HfZrCoCu (Amm2) was studied in r2SCAN, where its density of electronic states at εF equals 0.62 per eV per atom.